amorphous MoO3 with 4.1 OH per nm² (a model of molybdenum's native oxide), reaction Ru(EtCp)2 → C14H17Ru* + H* (by C-H scission, and then H2O leaves to the gas; Ru(EtCp)2 = bis(ethylcyclopentadienyl)ruthenium) at a full inhibitor layer of 3-hexyne (bound by hexyne + H* → C6H11*; 2.7 per nm²), less one molecule per cell,, 1.46 nm² cell by rev-vdW-DF2//r2SCAN+rVV10 (remark: not checked against measurements; from a constrained structure, not a true saddle; its electronic state is in doubt; one patch of a glass that a learned potential made) -> energy of the transition state with respect to the separated reactants 0.58 eV, activation barrier relative to the adsorbed state 1.31 eV, inhibitor-induced shift in transition-state energy (inhibited minus uninhibited surface, each at its best site) 0.32 eV
bare W(110), reaction Hf(MeCp)2Me2 → C14H19Hf* + H* (by C-H scission; Hf(MeCp)2Me2 = dimethylbis(methylcyclopentadienyl)hafnium) at a full inhibitor layer of acetylacetone (enol) (bound by Hacac → C5H7O2* + ½ H2; 2.7 per nm²), 1.48 nm² cell by r2SCAN+rVV10 (remark: not checked against measurements) -> energy of the transition state with respect to the separated reactants 1.49 eV, activation barrier relative to the adsorbed state 2.19 eV, inhibitor-induced shift in transition-state energy (inhibited minus uninhibited surface, each at its best site) 4.08 eV